Computed values

MACE-MPA-0 (machine-learned potential) gives CsZn4P3 [P4/mmm] (+2.4% uniaxial strain along [001], other dimensions held) a strain energy per atom of 1.513 meV/atom and a σ_uniaxial (tensile > 0) of 0.903 GPa.

MACE-MPA-0+D3(BJ) (machine-learned potential) gives AlIn3P2AsSb [P1] (+2% uniaxial strain along [010]) a strain energy per atom of 1.477 meV/atom and a σ_uniaxial (tensile > 0) of 0.901 GPa.

rev-vdW-DF2 gives HfS₂ [R3̄m] (+1% uniaxial strain along [0001]) a strain energy per atom of 0.124 meV/atom and a σ_uniaxial (tensile > 0) of 0.310 GPa.

MACE-MPA-0+D3(BJ) (machine-learned potential) gives ZrS₃ [P2₁/m] (+1.5% uniaxial strain along [100]) a strain energy per atom of 1.544 meV/atom and a σ_uniaxial (tensile > 0) of 1.553 GPa.

r²SCAN predicts that MgLa2SiO6 [I4/m] (+2.4% biaxial strain in the (001) plane, other dimensions held) has a strain energy per atom of 16.11 meV/atom and a direction-averaged in-plane stress σ_ip (positive for tension) of 9.088 GPa.

r²SCAN gives In4N2PSb [P3m1] (-3% biaxial strain in the (0001) plane) (remark: doubtful) a strain energy per atom of 14.71 meV/atom.

GFN1-xTB (tight binding) gives ordered Sn₀.₁₂₅Ge₀.₇₅Si₀.₁₂₅ [I4̄] (+3% biaxial strain in the (001) plane, other dimensions held) a strain energy per atom of 20.27 meV/atom and a direction-averaged in-plane stress σ_ip (positive for tension) of 4.082 GPa.

PBEsol predicts that SnSi3 [R-3m] (+1.5% biaxial strain in the (0001) plane) has a strain energy per atom of 5.309 meV/atom and a direction-averaged in-plane stress σ_ip (positive for tension) of 2.377 GPa.

PET-OMat-S (machine-learned potential) gives TaNi₅ [Cmmm] (-2.25% biaxial strain in the (001) plane) a strain energy per atom of 11.07 meV/atom and a direction-averaged in-plane stress σ_ip (positive for tension) of -7.013 GPa.

vdW-DF-C09 predicts that pyrite-type CdO₂ (-3.6% biaxial strain in the (110) plane) has a strain energy per atom of 14.98 meV/atom and a direction-averaged in-plane stress σ_ip (positive for tension) of -5.338 GPa.

mBEEF predicts that Cu2InAlS4 [I-42m] (-4.5% uniaxial strain along [001]) has a strain energy per atom of 7.285 meV/atom and a σ_uniaxial (tensile > 0) of -2.312 GPa.

r²SCAN predicts that ordered In₀.₅Al₀.₅N [I4̄2d] (-1.5% uniaxial strain along [001], other dimensions held) has a strain energy per atom of 2.245 meV/atom and a σ_uniaxial (tensile > 0) of -3.453 GPa.

PBEsol gives Bi2SiO5 [Cmc21] (-2% uniaxial strain along [100]) a strain energy per atom of 1.672 meV/atom and a σ_uniaxial (tensile > 0) of -1.911 GPa.

CHGNet 0.3.0 (machine-learned potential) gives TiTa₂Nb₃ [P4/mmm] (+3% uniaxial strain along [110], other dimensions held) a strain energy per atom of 8.793 meV/atom and a σ_uniaxial (tensile > 0) of 4.972 GPa.

PBEsol gives PtNi₅ [P6̄m2] (+1.5% biaxial strain in the (0001) plane) (remark: doubtful) a strain energy per atom of 5.855 meV/atom.

PBEsol gives Al₃NAs₂ [I4̄m2] (+4.5% biaxial strain in the (001) plane) a strain energy per atom of 29.14 meV/atom and a direction-averaged in-plane stress σ_ip (positive for tension) of 5.831 GPa.

r²SCAN predicts that trigonal AgC2N3 [P3121] (+3% uniaxial strain along [1-100]) has a strain energy per atom of 0.380 meV/atom and a σ_uniaxial (tensile > 0) of 0.263 GPa.

PBEsol predicts that CsAcSeTe [R3m] (-2.4% uniaxial strain along [0001], other dimensions held) has a strain energy per atom of 3.382 meV/atom and a σ_uniaxial (tensile > 0) of -1.126 GPa.

r²SCAN gives CdZn₂Te₃ [Cc] (+1.5% biaxial strain in the (001) plane) a strain energy per atom of 3.949 meV/atom and a direction-averaged in-plane stress σ_ip (positive for tension) of 1.346 GPa.

PBEsol predicts that Zn3Se2Te [Imm2] (+3% biaxial strain in the (001) plane, other dimensions held) has a strain energy per atom of 16.44 meV/atom and a direction-averaged in-plane stress σ_ip (positive for tension) of 3.412 GPa.

rVV10 gives ordered In₀.₇₅Ga₀.₂₅Se₀.₇₅S₀.₂₅ [Cm] (+1.5% uniaxial strain along [001], other dimensions held) a strain energy per atom of 1.315 meV/atom and a σ_uniaxial (tensile > 0) of 0.972 GPa.

MS-PBEl predicts that delafossite CuAlO2 [R-3m] (+2% uniaxial strain along [0001], other dimensions held) has a strain energy per atom of 6.082 meV/atom and a σ_uniaxial (tensile > 0) of 10.57 GPa.

MACE-MPA-0+D3(BJ) (machine-learned potential) gives β-BeO (+1.5% uniaxial strain along [100]) a strain energy per atom of 1.423 meV/atom and a σ_uniaxial (tensile > 0) of 4.281 GPa.

PBEsol gives cubic CaZrF6 [Fm-3m] (+2.4% biaxial strain in the (001) plane) a strain energy per atom of 10.12 meV/atom and a direction-averaged in-plane stress σ_ip (positive for tension) of 3.224 GPa.

PBEsol predicts that AgAlS₂ [P3m1] (-0.75% biaxial strain in the (11-20) plane) has a strain energy per atom of 1.181 meV/atom and a direction-averaged in-plane stress σ_ip (positive for tension) of -1.354 GPa.

PBEsol predicts that Sn4SSeTe2 [R3m] (+3.6% biaxial strain in the (11-20) plane) (remark: doubtful: the cells may differ in a second way, such as a distortion that only some of them made, so their differences needn't come from the stated change) has a strain energy per atom of 15.38 meV/atom.

SCAN predicts that C40 CrSi₂ [P6₂22] (-1.5% biaxial strain in the (0001) plane) has a strain energy per atom of 7.407 meV/atom and a direction-averaged in-plane stress σ_ip (positive for tension) of -7.281 GPa.

PBEsol gives Ca₂SnO₄ [Pbam] (+1.5% biaxial strain in the (001) plane) a strain energy per atom of 4.533 meV/atom and a direction-averaged in-plane stress σ_ip (positive for tension) of 3.682 GPa.

HSE12+SOC predicts that B2 AuMg [Pm-3m] (+1.5% biaxial strain in the (001) plane) (remark: doubtful: the k-mesh, or the interpolation on it, may be too coarse) has a strain energy per atom of 2.571 meV/atom and a direction-averaged in-plane stress σ_ip (positive for tension) of 1.902 GPa.

rigid-ion Morse (force field) predicts that rock-salt ZnO (+1.5% biaxial strain in the (110) plane, other dimensions held) has a strain energy per atom of 5.565 meV/atom and a direction-averaged in-plane stress σ_ip (positive for tension) of 6.308 GPa.

r²SCAN gives ZnBeSe₂ [I4̄2d] (+3% shear strain between [110] and [001]) a strain energy per atom of 2.982 meV/atom and a shear stress τ of 1.611 GPa.

HSE06 predicts that Ca₃GaO [Pm3̄m] (+0.8% biaxial strain in the (001) plane) (remark: doubtful: the k-mesh, or the interpolation on it, may be too coarse) has a strain energy per atom of 1.048 meV/atom and a direction-averaged in-plane stress σ_ip (positive for tension) of 0.907 GPa.